Computed values

Formula, Space group, Functional, Result
Cs2BaU2Se7, I4/mmm, r2SCAN+rVV10 shifted to the HSE06 gap, refractive index in the long-wavelength limit 2.64; high-frequency dielectric constant 6.99; optical constant n at 589 nm 2.66; Δn (long-wavelength limit) 0.042; birefringence at 589 nm 1.160; lowest photon energy with direct absorption coefficient α_dir ≥ 1 μm⁻¹ 1.65 eV
KCaAsCl6, P312, r2SCAN+rVV10 shifted to the HSE06 gap, refractive index in the long-wavelength limit 1.86; high-frequency dielectric constant 3.46; optical constant n at 589 nm 1.92; Δn (long-wavelength limit) 0.022; birefringence at 589 nm 0.026; Abbe number 19